First-principles data

formula  method  K0 [GPa]  experiment
GaN  DFT-PBEsol  189  bulk modulus 193 GPa (hexagonal, isotropic Voigt average from measured single-crystal stiffnesses)